| compound | symmetry | functional | energy of formation [eV per atom] |
|---|---|---|---|
| In1 Pt1 Rh2 | P4/mmm | r2SCAN+SOC | -0.28 |